First-principles data

Ru(0001) with a (2×2) overlayer of 0.25 ML O in hcp hollow sites, reaction Hf(NMe2)4 → Hf(NMe2)3* + NMe2* (Hf(NMe2)4 = tetrakis(dimethylamido)hafnium), 1.01 nm² cell, gas at 10 Pa by transition-state theory on r2SCAN+rVV10 (remark: this method missed its lab check on sticking probabilities; crowded by its periodic images; the saddle may be that of another motion) -> log10 of the prefactor of the reaction from the adsorbed state in s⁻¹ (250 °C) 13.4, log10 of the rate constant of the reaction from the adsorbed state in s⁻¹ (250 °C) 9.8
methylated amorphous SiO2 (a model of SiOCH), with 2.8 Si-CH3 and 1.4 OH per nm², reaction O-H* + Ta(NtBu)(NMe2)3 → O-Ta(NHtBu)(NMe2)3* (Ta(NtBu)(NMe2)3 = (tert-butylimido)tris(dimethylamido)tantalum) at a full inhibitor layer of (dimethylamino)trimethylsilane (bound by SiMe3(NMe2) + H* → SiC3H9* + C2H7N; 0.7 per nm²), 1.45 nm² cell, gas at 10 Pa by transition-state theory on r2SCAN+rVV10 (remark: not checked against measurements; one patch of a glass that a learned potential made; the slab may have a lower form; with estimated vibrations) -> log10 of the prefactor of the reaction from the adsorbed state in s⁻¹ (250 °C) 12.3, log10 of the rate constant of the reaction from the adsorbed state in s⁻¹ (250 °C) 3.9
clean W(110) surface, reaction [C2H3O2]* + Mo(NtBu)2(NMe2)2 → NMe2* + [C2H3O2]Mo(NtBu)2(NMe2)* (Mo(NtBu)2(NMe2)2 = bis(tert-butylimido)bis(dimethylamido)molybdenum) at a full inhibitor layer of acetic acid (bound by AcOH → C2H3O2* + ½ H2; 7.4 per nm²), less one molecule per cell,, 1.48 nm² cell, gas at 10 Pa by transition-state theory on r2SCAN+rVV10 (remark: not checked against measurements; from a constrained structure, not a true saddle; with estimated vibrations) -> log10 of the prefactor of the reaction from the adsorbed state in s⁻¹ (250 °C) 9.3, log10 of the rate constant of the reaction from the adsorbed state in s⁻¹ (250 °C) -37.6
a-Si₃N₄ with 4.3 NH₂/nm² and 4.3 NH/nm², reaction Ru(tmm)(CO)3 → Ru(tmm)(CO)2* + CO (Ru(tmm)(CO)3 = tricarbonyl(trimethylenemethane)ruthenium) at a full inhibitor layer of HCOOH (bound by HCOOH + NH2* → CHO2* + NH3; 4.3 per nm²), less one molecule per cell,, 1.16 nm² cell, gas at 10 Pa by transition-state theory on r2SCAN+rVV10 (remark: not checked against measurements; an unconfirmed saddle; its edge-sharing tetrahedra may be unusually reactive; one patch of a glass that a learned potential made; the slab has a lower form; with estimated vibrations) -> log10 of the prefactor of the reaction from the adsorbed state in s⁻¹ (250 °C) 13.5, log10 of the rate constant of the reaction from the adsorbed state in s⁻¹ (250 °C) -2.8